| formula | system | functional | remark | E(+1/0) − E_V, with E_V of ZnO [eV] | E(+1/-1) − E_V, with E_V of ZnO [eV] |
|---|---|---|---|---|---|
| interstitial H near the interface of amorphous Al2O3 on ZnO(11-20) | 2.3 Å into ZnO from interface 1, charge +1 configuration bonded to 1 O, charge -1 configuration bonded to 2 Zn | TASK | one site in one model; one charge is only metastable; the same calculation in HSE06 missed its lab check | 4.40 | 2.47 |